Within HSE06+D3(BJ), Ag substituting for As in β-As2Te3 in R-3m (1 in 14) (remark: doubtful: it includes the strain energy of another functional's geometry) is found to have a substitution energy of 0.16 eV. SnRh in P6₃/mmc, No. 194 was studied in DFT-LDA (remark: doubtful: it includes the strain energy of another functional's geometry), where its energy of formation equals -0.47 eV/atom. Within HSE, SnCdAsSb(010) surface in Cc, No. 9 (9.0 Å film) is found to have a calculated smallest direct gap of 1.296 eV. Within GGA-PBEsol, a neutral Sb vacancy (V(Sb)) (site 1 of 3) in Al₅P₂Sb₃ in R3m, No. 160 (70-atom cell) (remark: doubtful: the moment doesn't fit the electron count, so bands are partly filled on this k-mesh) is found to have a net spin moment of the cell of 0.750 μB and a largest spin moment on one atom of 0.054 μB. NiIrCaP₂(100) surface in I-4m2, No. 119 (3.9 Å film) was studied in HSE, where its work function equals 3.89 eV. Within PET-OMat-S (machine-learned potential), SnRh₂YMgSi in C2/m, No. 12 is found to have a volume of 18.6 Å³/atom. Fe incorporated on the Co sublattice (Fe(Co)) in AgCoRuNb in Pmmm, No. 47 (1 in 8) was studied in r²SCAN, where its substitution energy equals 0.14 eV. Within r²SCAN, the (110) surface of VSnS4 in Imma (7.4 Å film) is found to have a surface energy of 0.24 J/m2. Within r²SCAN, GaIn₈Mg₆(0001) surface in R-3, No. 148 (12.2 Å film) is found to have a work function of 3.95 eV. Within PET-OMat-S (machine-learned potential), NiIrY₂(100) surface in P2₁/m, No. 11 (15.6 Å film) is found to have a surface energy of 0.81 J/m2. SbP in P-1 was studied in r2SCAN+D3(BJ), where its density of states within about 0.4 eV of the Fermi level equals 0.193 states/eV per atom. Pb incorporated on the Ga sublattice (Pb(Ga)) (site 3 of 5) in Ga₅Rh₃ in P-1, No. 2 (1 in 20) was studied in HSE, where its substitution energy equals 2.05 eV. Within r²SCAN, a neutral Mo-on-Nb antisite in NbMo5PtAg in Pmm2 (32-atom cell) is found to have a density of states within about 0.4 eV of the Fermi level of 0.943 states/eV per atom. Within EAM (force field), the (100) surface of Ta4FeCo in I422 (6.0 Å film) is found to have a surface energy of 2.53 J/m2. Within r²SCAN, Sn₃MgO₄ in C2/m, No. 12 (remark: doubtful) is found to have a mean electron mass of 0.70 m_e. Within HSE, B2 IrYb (remark: doubtful: it includes the strain energy of another functional's geometry) is found to have an energy of formation of -0.11 eV/atom. Within GGA-PBEsol, a neutral Zn vacancy (V(Zn)) (site 1 of 6) in Zn₃CdO₄ in Pm, No. 6 (32-atom cell) (remark: doubtful: the moment doesn't fit the electron count, so bands are partly filled on this k-mesh) is found to have a net spin moment of the cell of 1.532 μB and a largest spin moment on one atom of 0.330 μB. Within HSE, InBiSe₃(010) surface in Pnma, No. 62 (6.1 Å film) is found to have an electron affinity of 3.72 eV. A neutral Au vacancy (V(Au)) in AgAuMg₂ in P4/mmm, No. 123 (32-atom cell) was studied in r²SCAN, where its mean outward shift of the defect site's first shell of neighbours equals -0.015 Å and its largest shift of a host atom equals 0.042 Å. Fe incorporated on the Ni sublattice (Fe(Ni)) in ytterbium nickel borocarbide in I4/mmm, No. 139 (10% Fe) was studied in r²SCAN, where its mean distance from the doped site to its 4 nearest neighbours equals 2.003 Å and its change in volume per atom equals -0.022 %. Within HSE, Cu2ZnSnS4 in I-4 is found to have a calculated widest gap near the Fermi level of 1.313 eV and a calculated gap between filled and empty levels of 1.313 eV. Rh₄FeZrMg₂ in P4/mmm, No. 123 was studied in SevenNet-l3i5 (machine-learned potential), where its volume equals 15.6 Å³/atom. PdBaCl₄ in Pbcn, No. 60 was studied in r²SCAN, where its calculated band gap equals 1.55 eV. Pb incorporated on the Tl sublattice (Pb(Tl)) (site 2 of 2) in InTl₂YBr₆ in R3, No. 146 (1 in 6) was studied in GGA-PBEsol, where its substitution energy equals 1.61 eV.